With r²SCAN+rVV10, we obtain for MgRhH (magnesium rhodium hydride) (I4/mmm) a signed spin polarisation of the current (majority +, minority −) of 0.0 %, an rms electron velocity at the Fermi level of 5.46 10⁵ m/s, a minimum directional plasma frequency of 3.55 eV, a resistivity–mean free path product of 20.0 10⁻¹⁶ Ω m², a product of bulk resistivity and mean free path along the most favourable axis of 18.6 10⁻¹⁶ Ω m² and a ρ0λ along the worst transport axis of 20.8 10⁻¹⁶ Ω m². Calculations on the Hf-Ni-Ga compound Hf3Ni3Ga (Cmcm) with r²SCAN+rVV10, from the Fermi surface yield a ⟨ħω_p⟩ of 3.54 eV. Calculations on BaCu2P4 (barium copper phosphide) (Fddd) with r²SCAN+rVV10 yield a crystallographic density Dx of 4.97 g/cm3, an E_compound − E_competing phases of -42 meV per atom, a cohesive energy Ec of 4.12 eV/atom and a N(EF) of 0.11 per eV per atom. With optB86b-vdW, we obtain for rock-salt AgBr (Fm-3m) a net spin moment of 0.00 μ_B/atom.